Calculated properties

With DFT (PBEsol), we obtain for a Va_Ti^{0} center (next to 2 Bi and 10 Ti) in Ti7Bi in I4/mmm, #139 (calculated in a cell of 32 atoms) a density of states within about 0.4 eV of the Fermi level of 1.371 states/eV per atom.
With hybrid DFT (HSE06), we obtain for CuIn6Bi in P4/mmm a density of states within about 0.4 eV of the Fermi level of 0.370 states/eV per atom.
Calculations on a S_Te center in Sr4BiTe3 in Pm-3m, #221 (1 of 12 replaced) with DFT (PBEsol) yield a density of states within about 0.4 eV of the Fermi level of 0.463 states/eV per atom.
With SCAN, we obtain for Ag substituting for Ge in PdNiGe in P4/nmm (1 in 8) a density of states within about 0.4 eV of the Fermi level of 0.341 states/eV per atom.